Calculated properties

## AlH3(N(CH3)3) adsorbed on Al-terminated Al3Ta(110) precovered with 7.2 Br per nm², A = 1.4 nm²
rev-vdW-DF2 results
remark: the surface itself rearranges; the layer has a lower arrangement that the search missed; may include a further rebuilding of the surface
shortest bond from adsorbate H to surface Al: 1.81 Å
Al-N bond length within the adsorbate: 2.04 Å
C-N bond length within the adsorbate: 1.49 Å
longest Al-H bond length within the adsorbate: 1.72 Å